First-principles data

* hexagonal Zr4AlCd (space group P-6m2): PET-OMAD-S (machine-learned potential) elastic stiffness c44 37.31 GPa, VRH Poisson's ratio 0.323, aggregate compressional wave velocity VP 4.687 km/s, transverse sound velocity vt of the polycrystalline aggregate 2.395 km/s, elastic Debye temperature θD 291.1 K